Calculated properties

Within PBEsol+DMFT, TiZrSnC (space group P6_3mc) (lattice parameters set to ScZrSnC values) is found to have a highest long-lived on-site d-electron moment in the paramagnetic (PM) phase of 0.118 μB, a maximum short-time (τ = 0) d-shell moment of 1.569 μB and a quasiparticle mass enhancement 1/Z of 1.080.
Within PBEsol+DMFT, TaAgCo4 (space group F-43m) (on the lattice of TaRhCo4) is found to have a highest long-lived on-site d-electron moment in the paramagnetic (PM) phase of 0.393 μB, a maximum short-time (τ = 0) d-shell moment of 1.477 μB and a quasiparticle mass enhancement 1/Z of 1.664.
Pt2NiGa (space group P4/mmm) (+6.75% shear, axes [001] and [100]) was studied in PBEsol+DMFT, where its highest long-lived on-site d-electron moment in the paramagnetic (PM) phase equals 0.344 μB, its maximum short-time (τ = 0) d-shell moment equals 1.042 μB and its quasiparticle mass enhancement 1/Z equals 1.748.
NiPtSn2 (space group P-3m1) was studied in PBEsol+DMFT, where its highest long-lived on-site d-electron moment in the paramagnetic (PM) phase equals 0.047 μB, its maximum short-time (τ = 0) d-shell moment equals 0.973 μB and its quasiparticle mass enhancement 1/Z equals 1.111.